* reaction MoHCp2* → MoH(Cp)* + (Cp)* on Si-terminated Mo5Si3(110): rev-vdW-DF2 (remark: the barrier may be far too high, as the path may not begin at the reactant's lowest pose) d_TS(Mo-C), breaking bond 2.89 Å, rigid-slab imaginary frequency at the first-order saddle point, given as a positive number 121 1/cm, net Bader charge of the adsorbate at the transition state -0.81 e, zero-point energy contribution to the forward activation barrier -0.02 eV